We ran HSE06 on Sc₈S₄AsSe₇ [C2, no. 5] (two solute atoms near each other) and found that its theoretical maximum bandgap in the neighbourhood of the Fermi energy is 1.311 eV and its theoretical energy separation between the highest filled and lowest empty states is 1.311 eV.

When the (001) surface of Ca8Y [I4/mmm] (10.9 Å film) is calculated with vdW-DF2, the theoretical band-gap energy is 0.00 eV.

We ran TASK on GaAl₃BP₅ [Cm, no. 8] and found that its hole eff. mass (directional harmonic avg.) is 0.313 m0.

When Al substituting for Zn (next to 12 Ni, 1 Zn and 3 Zr) in ZrNi8Zn3 [P3m1] (1 in 9) is calculated with r2SCAN, the unit-cell edge length a is 4.705 Å, the cell parameter along the c axis is 7.655 Å, the ⟨d⟩ from the doped site to its 16 NNs is 2.801 Å and the ΔV_atom/V_atom is 0.116 %.